At the harmonic transition-state theory on r2SCAN+rVV10//rev-vdW-DF2 level, the reaction Al(acac)(CH3)* → Al(acac)* + CH3* on Ru(10-11) (acac: acetylacetonate) (remark: the same calculation in rev-vdW-DF2 missed its lab check on barriers) shows a log10 of the forward rate constant in s⁻¹ (200 °C) of 3.6, a log10 of the forward rate constant in s⁻¹ (300 °C) of 5.3, a log10 of the forward rate constant in s⁻¹ (400 °C) of 6.4 and a log10 of the backward rate constant in s⁻¹ (300 °C, per site at unit coverages) of 4.8.

According to harmonic transition-state theory on optB88-vdW//rev-vdW-DF2, the reaction Ir(MeCp)(cod)* → Ir(cyclo[CH2CH2CHCHCH2CHCHCH])(MeCp)* + H* on Ir(100) (cod: 1,5-cyclooctadiene) (remark: the same calculation in rev-vdW-DF2 missed its lab check on barriers) has a log10 of the forward rate constant in s⁻¹ (200 °C) of 7.7, a log10 of the forward rate constant in s⁻¹ (300 °C) of 8.7, a log10 of the forward rate constant in s⁻¹ (400 °C) of 9.3 and a log10 of the reaction probability per collision from the gas (300 °C) of 0.0.

According to harmonic transition-state theory on RPBE//rev-vdW-DF2, AlI$_{2}$* + CuCl* → AlClI$_{2}$* + Cu* over the Al/Cu-terminated (101) face of theta-CuAl$_{2}$ (remark: the saddle is only one stage's, and another may be higher; DFT didn't follow the whole path) has a log10 of the forward rate constant in s⁻¹ (200 °C, per site at unit coverages) of 10.6, a log10 of the forward rate constant in s⁻¹ (300 °C, per site at unit coverages) of 10.9, a log10 of the forward rate constant in s⁻¹ (400 °C, per site at unit coverages) of 11.2 and a log10 of the backward rate constant in s⁻¹ (300 °C, per site at unit coverages) of 8.7.

According to harmonic transition-state theory on optB88-vdW//rev-vdW-DF2, dissociation of adsorbed HCHO into CH$_{2}$* and O* on Al-terminated ZrAl$_{3}$(110) (D0₂₃ structure) (remark: the same calculation in rev-vdW-DF2 missed its lab check on barriers) has a log10 of the forward rate constant in s⁻¹ (200 °C) of 7.0, a log10 of the forward rate constant in s⁻¹ (300 °C) of 8.0, a log10 of the forward rate constant in s⁻¹ (400 °C) of 8.7, a log10 of the backward rate constant in s⁻¹ (300 °C, per site at unit coverages) of -10.0 and a log10 of the reaction probability per collision from the gas (300 °C) of 0.0.

According to harmonic transition-state theory on rev-vdW-DF2, the MoF$_{2}$ + H → MoF + HF reaction with all species adsorbed on Mo(321) (remark: this method missed its lab check on barriers) has a log10 of the forward rate constant in s⁻¹ (200 °C, per site at unit coverages) of -6.3, a log10 of the forward rate constant in s⁻¹ (300 °C, per site at unit coverages) of -2.8, a log10 of the forward rate constant in s⁻¹ (400 °C, per site at unit coverages) of -0.3 and a log10 of the backward rate constant in s⁻¹ (300 °C, per site at unit coverages) of 9.1.

At the harmonic transition-state theory on rev-vdW-DF2 level, the reaction Rh(acac)(cod)* + O* → Rh(cyclo[CH2CH2CHCHCH2CHCHCH])(acac)* + OH* on Rh(211) precovered with 7.9 O per nm² (1.78 nm² cell, acac: acetylacetonate, cod: 1,5-cyclooctadiene) (remark: this method missed its lab check on clean surfaces' barriers; the surface itself rearranges; the layer rearranges into a higher form than its reference, and a lower one may exist; may be too fast, as any rise to the separated fragments isn't counted) shows a log10 of the forward rate constant in s⁻¹ (200 °C, per site at unit coverages) of -4.3, a log10 of the forward rate constant in s⁻¹ (300 °C, per site at unit coverages) of -1.2 and a log10 of the forward rate constant in s⁻¹ (400 °C, per site at unit coverages) of 1.0.

At the harmonic transition-state theory on rev-vdW-DF2 level, the reaction CH3NC(CH3)NCH2* → CH3NC(CH3)NCH* + H* on Al-terminated NiAl(100) (remark: this method missed its lab check on barriers) shows a log10 of the forward rate constant in s⁻¹ (200 °C) of 3.2, a log10 of the forward rate constant in s⁻¹ (300 °C) of 4.8, a log10 of the forward rate constant in s⁻¹ (400 °C) of 6.0, a log10 of the backward rate constant in s⁻¹ (300 °C, per site at unit coverages) of 6.7 and a log10 of the reaction probability per collision from the gas (300 °C) of 0.0.

At the harmonic transition-state theory on rev-vdW-DF2 level, the reaction Al(Me-amd)I2* → Al(Me-amd)I* + I* on Al/Cu-terminated η2-CuAl(001) (axes b < c < a) (Me-amd: N,N'-dimethylacetamidinate) (remark: this method missed its lab check on barriers) shows a log10 of the forward rate constant in s⁻¹ (200 °C) of 10.8, a log10 of the forward rate constant in s⁻¹ (300 °C) of 11.0, a log10 of the forward rate constant in s⁻¹ (400 °C) of 11.2, a log10 of the backward rate constant in s⁻¹ (300 °C, per site at unit coverages) of 9.0 and a log10 of the reaction probability per collision from the gas (300 °C) of 0.0.

At the harmonic transition-state theory on rev-vdW-DF2 level, the reaction Ni(CH2CHCH2)(Cp)* → Ni(cyclo[CCHCHCHCH])(CH2CHCH2)* + H* on Ni/Si-terminated NiSi(111) precovered with 1.7 CH2CHCH2 per nm² (1.16 nm² cell) (remark: this method missed its lab check on clean surfaces' barriers; the barrier may be far too high, as the path may not begin at the reactant's lowest pose; may be too fast, as any rise to the separated fragments isn't counted) shows a log10 of the forward rate constant in s⁻¹ (200 °C) of 4.3, a log10 of the forward rate constant in s⁻¹ (300 °C) of 5.8, a log10 of the forward rate constant in s⁻¹ (400 °C) of 6.9 and a log10 of the reaction probability per collision from the gas (300 °C, if the layer doesn't block it) of 0.0.

At the harmonic transition-state theory on r2SCAN+rVV10//rev-vdW-DF2 level, the reaction Hf(CH3)2Cp2* → Hf(cyclo[CCHCHCHCH])(CH3)2(Cp)* + H* on Si-terminated HfSi(210) (axes b < c < a) (remark: the same calculation in rev-vdW-DF2 missed its lab check on barriers) shows a log10 of the forward rate constant in s⁻¹ (200 °C) of 3.3, a log10 of the forward rate constant in s⁻¹ (300 °C) of 5.0, a log10 of the forward rate constant in s⁻¹ (400 °C) of 6.1 and a log10 of the reaction probability per collision from the gas (300 °C) of -1.3.